Calculated properties

Compound  Space group  System  Functional  Remark  Result
isolated Pt adatom at the A-type step (square microfacet) of Ti(0001)  -  -  r²SCAN+rVV10  this method missed its lab check on metal adatoms  ΔE_ads at the bottom of the step, from the free atom (negative for exothermic adsorption) -8.126 eV
rhombohedral LaAlO3  R-3c  Mn on Al's site, net spin 4 μB at charge 0 and 5 μB at charge -1  HISS  -  ΔQ in the one-dimensional configuration coordinate diagram (0/-1) 2.81 amu^½ Å; largest atomic displacement between the 0 and -1 charge states 0.17 angstrom